According to r2SCAN+rVV10, a (10-1) slab of Ce(NH2)N (P-1) has a surface energy of 0.70 J/m2.